[r²SCAN] Cs2PtAs2 (space group Pnma): theoretical band gap = 1.49 eV